First-principles data

Compound & Symmetry & Case & Method & Remark & Formation energy [eV] \\
\hline
ordered W0.75Mo0.25Si2 & Immm & Vac(Si) (q = 0) (site 2 of 3), 36-atom supercell, referenced to the pure elements & PET-OMAD-S (machine-learned potential) & - & 2.16 \\
Ta2O5 & Cm & Ta(i) (q = 0), Ta-rich limit, 42-atom supercell & PET-MAD-S 1.6 (machine-learned potential) & - & 2.40 \\
HfZrO4 & P-4m2 & neutral Zr vacancy, 24-atom cell, from the pure elements & DFT-LDA & doubtful: it includes the strain energy of another functional's geometry & 17.60 \\
Pt2Rh & P-3m1 & Vac(Pt) (q = 0), biaxial ε_∥ = +1.5% in (0001) ({111} in cubic indices), 27 atoms/cell, Rh-rich chemical potentials & WC & doubtful: it includes the strain energy of another functional's geometry & 1.82 \\
ordered Ta0.5Nb0.5P & Cm & Vac(P) (q = 0) (site 4 of 6), 36-atom supercell, referenced to the pure elements & r²SCAN+rVV10 & doubtful: it includes the strain energy of another functional's geometry & 4.62 \\
ordered Sn0.5Ge0.5 & P21/m & Vac(Ge) (q = 0) (next to 4 Sn), Sn-rich limit, 24-atom supercell & r2SCAN meta-GGA & doubtful: it includes the strain energy of another functional's geometry & 1.94 \\
HP3-SiS2 & - & Vac(S) (q = 0), S-rich limit, 24-atom supercell & DFT (PBE) & - & 2.19 \\
La2Al2I & P63/mmc & neutral I vacancy, 30-atom cell, from the pure elements & DFT (PBE) & doubtful: it includes the strain energy of another functional's geometry & 3.77 \\
Cd3SSe2 & Cm & Vac(Se) (q = 0) (site 3 of 4), 36-atom supercell, referenced to the pure elements & r2SCAN meta-GGA & - & 2.86 \\
ordered AlAs0.5Sb0.5 & P3m1 & As(i) (q = 0), 36-atom supercell, referenced to the pure elements & SevenNet-l3i5 (machine-learned potential) & - & 1.50 \\
Zn2Cd3MgO6 & P3m1 & Cd(Zn) (q = 0) (site 1 of 2), 36-atom supercell, referenced to the pure elements & SevenNet-0 (machine-learned potential) & - & 0.68 \\
ordered ZnS0.6Se0.4 & Cm & Vac(S) (q = 0) (site 2 of 3), 30-atom supercell, referenced to the pure elements & DFT (PBEsol) & - & 3.79 \\